Calculated properties

According to r²SCAN, GaSb (F-43m) with Sn replacing 1.56% of the Ga atoms (2.7×10²⁰ cm⁻³) (periodic impurity array (q = 0), undoped r2SCAN+rVV10 latt. params., w/o SOC) (remark: the same calculation in HSE06 missed its lab check) has a rise of the absorption edge (undoped host with as many electrons in rigid bands) of 0.456 eV, an optical effective mass (undoped host with as many electrons in rigid bands) of 0.153 m_e and a unscreened plasma energy (undoped host with as many electrons in rigid bands) of 1.58 eV.
According to HSE06 on r2SCAN geometries, InSb (F-43m) with Be replacing 6.25% of the In atoms (9.0×10²⁰ cm⁻³) (periodic impurity array (q = 0), undoped r2SCAN+rVV10 latt. params., w/o SOC) (remark: this method missed its lab check) has a rise of the absorption edge of 0.628 eV, an optical effective mass of the holes of 0.403 m_e and a unscreened plasma energy of 1.76 eV.
At the TASK on r2SCAN geometries level, Ge (Fd-3m) with Be on 3.12% of the Ge sites (1.4×10²¹ cm⁻³) (periodic array of neutral dopants, at the undoped r2SCAN lattice, no spin-orbit coupling, conduction band edge taken at L) (remark: the same calculation in HSE06 missed its lab check) shows a rise of the absorption edge (undoped host with as many holes in rigid bands) of 1.384 eV, an optical effective mass (undoped host with as many holes in rigid bands) of 0.341 m_e and a unscreened plasma energy (undoped host with as many holes in rigid bands) of 3.32 eV.
At the TASK on r2SCAN geometries level, GaSb (F-43m) with 6.25% of the Sb atoms replaced by Se (1.1×10²¹ cm⁻³) (periodic impurity array (q = 0), undoped r2SCAN+rVV10 latt. params., w/o SOC) (remark: the same calculation in HSE06 missed its lab check) shows a rise of the absorption edge (undoped host with as many electrons in rigid bands) of 0.775 eV, an optical effective mass (undoped host with as many electrons in rigid bands) of 0.204 m_e and a unscreened plasma energy (undoped host with as many electrons in rigid bands) of 2.73 eV.